With r2SCAN ΔSCF on r2SCAN+rVV10 geometries, we obtain for a C atom (in C5H7O2; bonded to 3 H and C; C-C 1.48 Å) of reacted acetylacetone (enol) (split into C5H7O2 (on Si) and H (on O)) on dried amorphous SiO2, with strained, exposed Si and 1.4 free OH per nm² (coverage 0.69 per nm²) (remark: not checked against measurements; one small patch, and a learned potential made the glass; the surface is metastable, as it has a lower form; other products may be lower) a shift in carbon 1s binding energy from that of carbon bonded to 3 H and one C and lying 1.49 Å from its heavy neighbour in gaseous acetylacetone (Hacac) of 0.59 eV, an initial-state part of the C 1s shift (relative to C bonded to 3 H and C in gaseous Hacac, 1.49 Å from its heavy neighbour) of 1.26 eV and a final-state (screening) part of the C 1s shift (relative to C bonded to 3 H and C in gaseous Hacac, 1.49 Å from its heavy neighbour) of -0.67 eV.